Simulation summary

1. InMn<sub>3</sub>Sb<sub>5</sub> in P6/mmm: r2SCAN ρλ product along the least favorable axis 133 ×10⁻¹⁶ Ω m²
2. Co<sub>3</sub>GaSc<sub>4</sub> in P4/mmm: r2SCAN average volume per atom 16 A^3/atom